First-principles data

* CaYTe₂ (calcium yttrium telluride) (space group #129): r2SCAN+rVV10 ΔHf -1.7 eV atom⁻¹